We ran DFT (r2SCAN) on HgAsP (P1) and found that its elastic tensor component C44 is 15.5 GPa, its elastic tensor component C55 is 22.5 GPa, its elastic tensor component C66 is 24.3 GPa, its elastic tensor component C14 is 1.0 GPa, its elastic tensor component C15 is -4.7 GPa and its elastic tensor component C16 is 1.0 GPa.
We ran r2SCAN+rVV10 on Ba5FMg2Sb5 (Cmcm) and found that its elastic tensor component C11 is 77.6 GPa, its elastic tensor component C12 is 24.0 GPa, its elastic tensor component C13 is 25.1 GPa, its elastic tensor component C22 is 54.0 GPa, its elastic tensor component C23 is 25.0 GPa and its elastic tensor component C33 is 56.7 GPa.
We ran DFT (r2SCAN) on CaLaN4 (C2) and found that its elastic tensor component C46 is 6.4 GPa.
When rhodium diselenide (Pnma) is calculated with DFT (r2SCAN), the elastic tensor component C44 is 36.4 GPa, the elastic tensor component C55 is 51.3 GPa and the elastic tensor component C66 is 45.8 GPa.
We ran DFT (r2SCAN) on rubidium cobalticyanide (P21/c) and found that its elastic tensor component C11 is 21.9 GPa, its elastic tensor component C12 is 15.2 GPa, its elastic tensor component C13 is 13.3 GPa, its elastic tensor component C22 is 27.6 GPa, its elastic tensor component C23 is 12.6 GPa and its elastic tensor component C33 is 35.7 GPa.
When Ca2Ge4MgZn3 (P-4m2) is calculated with DFT (r2SCAN), the elastic tensor component C11 is 102 GPa, the elastic tensor component C12 is 55.8 GPa, the elastic tensor component C13 is 31.8 GPa, the elastic tensor component C33 is 146 GPa, the elastic tensor component C44 is 30.2 GPa and the elastic tensor component C66 is 28.5 GPa.
When Bi3Ca2Pt2 (C2/m) is calculated with r2SCAN+rVV10, the elastic tensor component C11 is 91.9 GPa, the elastic tensor component C12 is 60.3 GPa, the elastic tensor component C13 is 65.7 GPa, the elastic tensor component C22 is 96.4 GPa, the elastic tensor component C23 is 55.3 GPa and the elastic tensor component C33 is 91.0 GPa.
When Bi3C2Sc6 (I4/mmm) is calculated with DFT (r2SCAN), the elastic tensor component C11 is 154 GPa, the elastic tensor component C12 is 56.2 GPa, the elastic tensor component C13 is 36.1 GPa, the elastic tensor component C33 is 127 GPa, the elastic tensor component C44 is 31.7 GPa and the elastic tensor component C66 is 67.6 GPa.
When Cr3Mg2S8Y (R-3m) is calculated with DFT (r2SCAN), the elastic tensor component C11 is 126 GPa, the elastic tensor component C12 is 52.1 GPa, the elastic tensor component C13 is 51.2 GPa, the elastic tensor component C33 is 138 GPa, the elastic tensor component C44 is 25.3 GPa and the elastic tensor component C14 is 9.6 GPa.
When Hf2FeGa (P4/mmm) is calculated with DFT (r2SCAN), the elastic tensor component C11 is 207 GPa, the elastic tensor component C12 is 95.5 GPa, the elastic tensor component C13 is 101 GPa, the elastic tensor component C33 is 197 GPa, the elastic tensor component C44 is 63.9 GPa and the elastic tensor component C66 is 54.1 GPa.
We ran DFT (r2SCAN) on Rh3Ga2Al (P4/mmm) and found that its elastic tensor component C11 is 316 GPa, its elastic tensor component C12 is 163 GPa, its elastic tensor component C13 is 162 GPa, its elastic tensor component C33 is 317 GPa, its elastic tensor component C44 is 98.0 GPa and its elastic tensor component C66 is 99.0 GPa.
When Pt5SnGe (P4/mmm) is calculated with DFT (r2SCAN), the elastic tensor component C11 is 292 GPa, the elastic tensor component C12 is 189 GPa, the elastic tensor component C13 is 167 GPa, the elastic tensor component C33 is 296 GPa, the elastic tensor component C44 is 74.8 GPa and the elastic tensor component C66 is 104 GPa.